## ordered Ga₀.₇₅Al₀.₂₅P (P-43m), Ag_Ga, alloy with an ordered atomic arrangement
r²SCAN results
Q_Bader(Ag), q = +1: 0.21 e
Q_Bader(Ag), q = -2: 0.10 e

## Cu₂O (cuprous oxide) (Pn-3m), Agᵢ
r²SCAN results
Q_Bader(Ag), q = +1: 0.19 e